First-principles data

reaction ScCp2Cl* → ScCpCl* + (Cp)* on Al/Sc-terminated Al3Sc(111) precovered with 10.3 H per nm², supercell area of 2.03 nm² | rev-vdW-DF2 (remark: DFT didn't follow the whole path) | Sc-C distance in the transition state (breaking bond) 3.17 Å | magnitude of the transition state's imaginary frequency (rigid slab) 62 cm-1 | net Bader charge on the adsorbate in the transition state -0.13 e | zero-point correction to the forward barrier -0.06 eV